DFT results

Crystal	Symmetry	Case	Theory	ΔEf [eV]
Li₃LaAt₆	C2, #5	neutral missing Li atom (site 1 of 3), supercell size: 30 atoms, reference: pure elements	PBEsol	2.88